Simulation summary

Crystal  Theory  Volume [Å3/atom]
layered perovskite K2La2Ti3O10  DFT-PBE  13.5